gaseous Si(nPr)F3, name: trifluoro(propyl)silane
functional: binary-encounter-Bethe (BEB) theory on Hartree-Fock orbitals with an ωB97M-V threshold
remark: this method missed its lab check
total electron-impact ionization cross section at the peak: 12.2 Å²

gaseous InI3, name: indium triiodide
functional: binary-encounter-Bethe (BEB) theory on G0W0 levels//ωB97X-D3(BJ)
remark: this method missed its lab check
total electron-impact ionization cross section at the peak: 20.3 Å²

gaseous Ga(NMe2), name: (dimethylamido)gallium
functional: binary-encounter-Bethe (BEB) theory on Hartree-Fock orbitals with an ωB97M-V threshold
remark: this method missed its lab check
total electron-impact ionization cross section at the peak: 11.5 Å²

gaseous Ga(OAc)2, name: bis(acetato)gallium
functional: binary-encounter-Bethe (BEB) theory on G0W0 levels//ωB97X-D3(BJ)
remark: this method missed its lab check
total electron-impact ionization cross section at the peak: 18.5 Å²